Compound & Space group & Theory & Result \\
\hline
La3IrS2 & I4/mmm & r2SCAN+rVV10 & S-site V_zz -1.27 ×10²¹ V/m²; asymmetry parameter η of the S EFG tensor 0.00; magnitude of C_Q(S) 2.14 MHz; position of the highest-frequency peak in the sulfur NQR spectrum 1.07 MHz \\
orthorhombic ScPd8Te2 (scandium palladium telluride) & Immm & r2SCAN meta-GGA & Sc-site V_zz -0.71 ×10²¹ V/m²; asymmetry parameter η of the Sc EFG tensor 0.73; magnitude of C_Q(Sc) 3.79 MHz; position of the highest-frequency peak in the scandium NQR spectrum 0.766 MHz; Te-site V_zz -1.95 ×10²¹ V/m²; asymmetry parameter η of the Te EFG tensor 0.64 \\
K2NiTeO6 & R3 & r2SCAN+U & Ni-site V_zz 2.88 ×10²¹ V/m²; asymmetry parameter η of the Ni EFG tensor 0.00; magnitude of C_Q(Ni) 11.3 MHz; position of the highest-frequency peak in the nickel NQR spectrum 5.63 MHz; Te-site V_zz 2.95 ×10²¹ V/m²; asymmetry parameter η of the Te EFG tensor 0.00 \\
Ag2CoPdF6 & P-1 & r2SCAN+U & Ag-site V_zz -5.93 ×10²¹ V/m²; asymmetry parameter η of the Ag EFG tensor 0.25; Co-site V_zz 8.65 ×10²¹ V/m²; asymmetry parameter η of the Co EFG tensor 0.84; magnitude of C_Q(Co) 87.8 MHz; position of the highest-frequency peak in the cobalt NQR spectrum 17.4 MHz \\
orthorhombic Ba4In2Am2O11 (barium indium americium oxide) & Amm2 & r2SCAN meta-GGA & In-site V_zz -9.20 ×10²¹ V/m²; asymmetry parameter η of the In EFG tensor 0.67; magnitude of C_Q(In) 172 MHz; position of the highest-frequency peak in the indium NQR spectrum 27.6 MHz \\
tetragonal YMnNiC2 (yttrium manganese nickel carbide) & I-4m2 & r2SCAN meta-GGA & Y-site V_zz -5.46 ×10²¹ V/m²; asymmetry parameter η of the Y EFG tensor 0.00; Mn-site V_zz 1.58 ×10²¹ V/m²; asymmetry parameter η of the Mn EFG tensor 0.00; magnitude of C_Q(Mn) 12.6 MHz; position of the highest-frequency peak in the manganese NQR spectrum 3.78 MHz \\
tetragonal intermetallic YTi2Ni9 & P4/mmm & r2SCAN meta-GGA & Y-site V_zz -1.15 ×10²¹ V/m²; asymmetry parameter η of the Y EFG tensor 0.00; Ti-site V_zz -0.34 ×10²¹ V/m²; asymmetry parameter η of the Ti EFG tensor 0.00; magnitude of C_Q(Ti) 2.04 MHz; position of the highest-frequency peak in the titanium NQR spectrum 0.436 MHz \\
triclinic C28H24N2O4S4 & P-1 & r2SCAN+rVV10 & N-site V_zz -7.55 ×10²¹ V/m²; asymmetry parameter η of the N EFG tensor 0.05; magnitude of C_Q(N) 3.73 MHz; position of the highest-frequency peak in the nitrogen NQR spectrum 2.85 MHz \\
triclinic As2 S1 Se2 & P-1 & r2SCAN+rVV10 & S-site V_zz -22.1 ×10²¹ V/m²; asymmetry parameter η of the S EFG tensor 0.41; magnitude of C_Q(S) 37.0 MHz; position of the highest-frequency peak in the sulfur NQR spectrum 19.0 MHz \\
orthorhombic intermetallic La6In5Sn & Cmmm & r2SCAN meta-GGA & Sn-site V_zz 2.40 ×10²¹ V/m²; asymmetry parameter η of the Sn EFG tensor 0.29 \\
hexagonal intermetallic Y3Mg3IrZn2 & P-62m & r2SCAN meta-GGA & Zn-site V_zz -2.23 ×10²¹ V/m²; asymmetry parameter η of the Zn EFG tensor 0.00; magnitude of C_Q(Zn) 6.57 MHz; position of the highest-frequency peak in the zinc NQR spectrum 1.97 MHz \\
GaAlN2 & P3m1 & r2SCAN meta-GGA & Ga-site V_zz 1.04 ×10²¹ V/m²; asymmetry parameter η of the Ga EFG tensor 0.00; magnitude of C_Q(Ga) 4.29 MHz; position of the highest-frequency peak in the gallium NQR spectrum 2.15 MHz; Al-site V_zz 0.29 ×10²¹ V/m²; asymmetry parameter η of the Al EFG tensor 0.00 \\